Simulation summary

Crystal; Space group; Functional; Interband ε2 (3 eV); Interband ε2 (5 eV)
Ag2InAl; P4/mmm, #123; r2SCAN; 11; 2.4
Y3Ga2Ge3; I4cm, #108; r2SCAN; 18; 8.9